Nb₂Rh (I4/mcm, tetragonal), (1 0 1)-oriented surface, 4.0 Å film
functional: PBEsol
DOS within ~0.2 eV of EF: 1.192 states/eV per atom